Calculated properties

PBEsol+D3 run on hexagonal LaFCl2 (space group P6_3/mmc) (remark: without LO-TO splitting) finished: highest zone-center phonon frequency = 353 cm⁻¹
DFT-PBEsol run on monoclinic HfMo2PtS8 (space group C2/m) (remark: without LO-TO splitting) finished: highest zone-center phonon frequency = 356 cm⁻¹
DFT-PBEsol run on monoclinic ordered Pb2Si0.5Ge2.5 (space group Cm) (remark: without LO-TO splitting) finished: highest zone-center phonon frequency = 346 cm⁻¹
SevenNet-l3i5 (machine-learned potential) run on trigonal KIrSe2 (space group P-3m1) (remark: without LO-TO splitting) finished: highest zone-center phonon frequency = 201 cm⁻¹
DFT-HSE06 run on monoclinic CsAgCdO2 (space group C2/m), same cell size and shape as CsNaCdO2 (remark: without LO-TO splitting) finished: highest zone-center phonon frequency = 489 cm⁻¹
PET-OMat-S (machine-learned potential) run on cubic Be2Zn (space group Fd-3m) (remark: without LO-TO splitting) finished: highest zone-center phonon frequency = 754 cm⁻¹
PET-OMat-S (machine-learned potential) run on tetragonal WPtRh (space group P4/nmm), same cell size and shape as WPtCu (remark: without LO-TO splitting) finished: highest zone-center phonon frequency = 259 cm⁻¹
DFT-r2SCAN run on rhombohedral GaB4N4P (space group R3m) (remark: without LO-TO splitting) finished: highest zone-center phonon frequency = 1152 cm⁻¹